First-principles data

With DFT-r2SCAN, we obtain for CdPb5SeTe5 in No. 156 an average volume per atom of 33 Å³/atom.
Calculations on Al2Sc2YN5 in No. 160 (-2% biaxial strain in the (0001) plane) with DFT-PBEsol yield an average volume per atom of 10 Å³/atom.
Calculations on CdSb4Te7 in No. 164 with rev-vdW-DF2 yield an average volume per atom of 32 Å³/atom.
With MACE-MPA-0 (machine-learned potential), we obtain for In4Ti7 in No. 166 (-0.5% uniaxial strain along [0001]) an average volume per atom of 19 Å³/atom.